Simulation summary

DFT (r2SCAN) predicts that Si on Hf's site next to a vacancy of O in monoclinic HfO2 in P21/c (charge 0, on the O site with 3 Hf at 2.04 to 2.14 Å) has a Bader charge of one O atom 2.0 Å from the defect center of -1.47 e, a Bader charge of one O atom 2.1 Å from the defect center of -1.49 e, a Bader charge of one Hf atom 2.4 Å from the defect center of 2.54 e, a Bader charge of one O atom 2.7 Å from the defect center of -1.48 e, an average Bader charge of 2 O atoms 2.8 Å from the defect center of -1.29 e and an average Bader charge of 2 O atoms 2.9 Å from the defect center of -1.33 e.
r2SCAN+rVV10 gives CF adsorbed on bare W(110) (coverage 0.88 per nm², intact) a q_ads (Bader, net) of -1.08 e, a Φ(with adsorbate) − Φ(without adsorbate) of 0.18 eV and an absolute Hirshfeld spin moment of the adsorbate of 0.00 μ_B.
RPBE//r2SCAN+rVV10 gives the reaction BH3(g) → BH2* + H* (dissociative adsorption; BH2 goes to the Sb atom and H to the Si atom) at the two atoms of one dimer (bare Si and bare Sb) on clean Si(001)-2×1 (2.36 nm² cell) (remark: r2SCAN+rVV10 missed its lab check on barriers; a higher saddle may lie on the way) an ETS − E(separated reactants) of -0.23 eV.
PBEsol on HSE06 geometries predicts that a phosphorus–gallium divacancy (VP–VGa) in zinc-blende gallium phosphide (charge -3, spin 1/2, about Cs symmetry, nucleus: P with 4 Ga at 2.35 to 2.41 Å, 2.41 Å from the atom with the most spin) (remark: the isotropic part lacks core polarization; in a test radical the isotropic part was over 25% off the all-electron value) has a ³¹P isotropic hyperfine interaction a_iso of 141 MHz and a ³¹P anisotropic hyperfine coupling constant b (A∥ = a + 2b) of 13.2 MHz.
HSE06 (partly with r2SCAN force constants) + T-matrix and Boltzmann transport gives Ca at the In position (CaIn) in rhombohedral ZnInGaO4 (indium gallium zinc oxide) in R3m (modeled as ordered, q = -1 defects at 1E20/cm³, 300 K, single-mode relaxation-time approximation, no phonon scattering by electrons or holes) (remark: the same calculation in r2SCAN missed its lab check on dopants that give free carriers; the defect's scattering is probably a little low; the real, disordered material conducts heat much less well) a frequency up to which the spectral thermal conductivity integrates to 50% of κ_lat of 1.7 THz and a phonon mean free path at 50% cumulative thermal conductivity of 180 nm.
ωB97M-V/SMD//B3LYP-D4 predicts that the aqueous cleavage of the Sn-O bond of Sn(OH)3-OSn(OH)3 (a cluster model of SnO2) by oxalic acid (3 further explicit waters, etchant at 1 mol/L, an alternative to the lowest path found, a path on which the metal first binds the new group) (remark: this method missed its lab check; rough, as a constrained structure stands in for a saddle; the metal has fewer neighbors than in many solids, so may react far more easily than its film; the metal may hold too few waters; ωB97M-V's barriers on metals are below measured ones; forms with a further bridge, which can be much lower, were left out) has an activation free energy at 25 °C (largest rise from the reactants or any earlier minimum) of 54.9 kJ mol⁻¹.
r2SCAN + Boltzmann transport with a constant mean free path gives tetragonal TiBe12 (titanium beryllide) in I4/mmm (DFT-r2SCAN optimised crystal structure) (remark: this method missed its lab check; so anisotropic that a polycrystal's value can lie far from the mean) an ordinary Hall coefficient for B ∥ a and ωcτ ≪ 1 at 295 K (RH < 0 for electrons) of 1.30 ×10⁻¹⁰ m³/C, a low-field ordinary RH (295 K, H ∥ c) of 6.10 ×10⁻¹⁰ m³/C and a 295 K ordinary Hall coeff. (low field, avg. over directions, − for electrons, + for holes) of 2.90 ×10⁻¹⁰ m³/C.
rev-vdW-DF2 gives RuCp2 adsorbed on Ru(0001), with a quarter layer of O in hcp hollows (2×2) (non-dissociative adsorption, θ = 0.99 nm⁻²) a shortest adsorbate–surface C–Ru distance of 2.38 Å.
r2SCAN+rVV10 predicts that Br2 adsorbed on β-Si3N4(0001) with 6.0 NH2 and 6.0 NH per nm² (coverage 0.67 per nm², intact) has a surface preparation energy (distortion to the adsorption geometry) of 0.36 eV, an adsorbate deformation energy of 0.21 eV, an interaction energy between the deformed adsorbate and the deformed surface of -1.47 eV, a ΔEc,nl on adsorption (nonlocal dispersion term) of -0.24 eV, a ΔZPE_ads of 0.02 eV and a highest harmonic vibrational frequency of the adsorbate of 215 cm^-1.
r2SCAN on r2SCAN+rVV10 geometries gives a surface O atom (bonded to 2 Al, and to Mo of the adsorbate; level with the adsorbate-free surface's top heavy atom) beside the adsorbed product of the step O-H* + MoOCl4 → O-MoOCl3* + HCl on α-Al2O3 (0001) (hydroxylated, bridging OH: 15.3 nm⁻²) (areal coverage of 0.73 per square nanometer) (remark: the product may have lower forms) a net Bader charge of the oxygen atom in the ground state of -1.27 e and a net Bader charge of the core-ionized oxygen atom, core-hole charge included of -0.82 e.
DFT (PBEsol) gives wurtzite AlN with Zn on 16.7% of the cation sites and Ta on 8.33% of the cation sites (stress-free, one quasi-random Al36Zn8Ta4N48 cell) a static relative permittivity εr normal to c at constant strain of 9.55 and a κ33 (static, fixed strain) of 11.53.
DFT (r2SCAN) gives a Ga atom (with a share of the trapped electrons; neighbours O at 1.84, 1.86 and 1.89 Å; nearest metal Ga at 2.74 Å; 1.43 Å from the defect) at an O vacancy (charge 0; the missing O was bonded to 2 Ga and 2 Zn; nearest metals Ga at 1.4 Å, Ga at 1.6 Å, Zn at 2.1 Å, Zn at 2.5 Å and Zn at 3.3 Å) in a-InGaZnO (In:Ga:Zn = 1:3:6) (remark: a learned potential made the glass) a ns(defect) − ns(no defect) within the same atom's sphere of 0.05.
RPBE//rev-vdW-DF2 gives the reaction 1/2 [Cu(Me-amd)]2(g) + [AlI3]2(g) + 5/2 H2(g) → CuAl2(s) + CH3CHNCH3(g) + HCN(g) + 6 HI(g) (Me-amd: N,N'-dimethylacetamidinate) (remark: this method missed its lab check, putting depositions too far uphill) an electronic energy of reaction of 6.52 eV, a reaction free energy ΔG(T = 200 °C, pi = 1 bar for each gas) of 3.10 eV, a reaction free energy ΔG(T = 300 °C, pi = 1 bar for each gas) of 2.48 eV and a reaction free energy ΔG(T = 400 °C, pi = 1 bar for each gas) of 1.87 eV.
r2SCAN + Boltzmann transport with electron-phonon scattering predicts that cubic Li2PtIn in F-43m (remark: this method missed its lab check) has a resistivity due to electron-phonon scattering at 295 K of 8.82 μΩ-cm and a λ_mfp at 295 K, from ρλ/ρe-ph of 10.7 nm.
scalar-relativistic PBE0 predicts that an isolated pair of neutral Si and Y atoms (lowest electronic state found, relative to the separate atoms) (remark: not checked against measurements) has a pair interaction energy at an interatomic distance of 1.1 Å of 74.47 eV, a pair interaction energy at an interatomic distance of 1.2 Å of 48.80 eV, a pair interaction energy at an interatomic distance of 1.3 Å of 31.50 eV, a pair interaction energy at an interatomic distance of 1.4 Å of 20.19 eV, a pair interaction energy at an interatomic distance of 1.5 Å of 12.80 eV and a pair interaction energy at an interatomic distance of 1.6 Å of 7.900 eV.
r2SCAN+rVV10 on rescaled PBEsol geometries gives the (3 -1 1) surface of cubic NiAl (nickel monoaluminide) in Pm-3m (unreconstructed, vicinal to Al-ended (100), second lowest-energy edge termination in PBEsol at midway chemical potentials, whose least coordinated atom is Al with 6 neighbours, stoichiometric) (remark: not checked against measurements) a surface formation energy (chemical potentials midway between the pure elements' limits) of 2.4 J/m2.
transition-state theory on r2SCAN-D4//PBE0-D3(BJ) with Lindemann falloff predicts that the gas-phase reaction Rh(MeCp)(chd) → Rh(cyclo[CH2CHCHCHCHCH]) + MeCpH (MeCpH: 1-methylcyclopentadiene, chd: 1,3-cyclohexadiene) (remark: the same calculation in ωB97M-V missed its lab check on main-group rates; the saddle lies below the separated products; a ground state's spin is unsure) has a log10(k/s⁻¹) at 300 °C and 100 Pa N2 of -12.2.
transition-state theory on r2SCAN+rVV10 predicts that the reaction Si-N + NH3 → Si-NH2 + H-N of one molecule with one Si-N bond in a-SiN:H ([H] = 20 at.%, cell composition Si44N62H26) (attack on Si bonded to 4 N, cleaving one typical 1.71 Å bond to N that links 3 Si, at 111° and 131° to that bond) (remark: not checked against measurements; the glass is a bond-switching model; may be several orders of magnitude too high; the attacked bond doesn't fully break; no tunnelling or back reaction) has a common logarithm of the rate constant in s⁻¹ at T = 25 °C, given a molecule neighboring the bond of -25.1 and a reaction rate per bond at 25 °C in equilibrium with a gas reservoir at 1 bar (log10 of the value in s⁻¹) of -52.2.
ωB97M(2) with measured sublimation enthalpies gives the overall reaction RhF6(g) + (3/2) N2H4(g) = Rh(s) + (3/2) N2(g) + 6 HF(g) (remark: the same calculation in ωB97M-V missed its lab check) a reaction enthalpy ΔH at T = 298 K of -11.15 eV.
a collision-limit estimate on PBE0-D3(BJ) predicts that the gas-phase reaction SnMe2Cl2 → SnMeCl2 + Me (remark: not checked against measurements) has an upper bound on log10(k∞/s⁻¹) at 200 °C of -11.9, an upper bound on log10(k∞/s⁻¹) at 300 °C of -6.6 and an upper bound on log10(k∞/s⁻¹) at 400 °C of -2.8.
rev-vdW-DF2 predicts that the surface reaction Al(CH3CH(CH3)O)Cl(ads) → AlCl(ads) + CH3CH(CH3)O(ads) on aluminum-terminated Al3Ti(110) (remark: this method puts whole depositions too far uphill) has an energy change of the surface reaction, each species adsorbed on its own of 0.54 eV.
RPBE//r2SCAN+rVV10 gives the etch step (*Ge)2(*GeH)SiH + F2(g) → (*Ge)(*GeH)SiHF + *GeF (F2 breaking the Si-Ge back bond; Ge in place of three of the site's Si neighbours) on Si(100)-(2×1):H with one H on each dimer atom (1.18 nm² slab cell) (remark: not checked against measurements) a ΔE from the separated reactants to the product of -5.44 eV.
r2SCAN+rVV10 gives imidazole adsorbed on bare monoclinic WO3(001) (non-dissociative adsorption, θ = 0.92 nm⁻²) a binding energy to the surface (negative if bound) of -1.70 eV.
ωB97M-V//ωB97X-D3(BJ) gives the formation of the ScCl(SH)⁺/Cl⁻ ion pair in electron collisions with free ScCl2(SH) molecules (remark: not checked against measurements) a thermodynamic energy threshold E_thr at 0 K of 8.48 eV.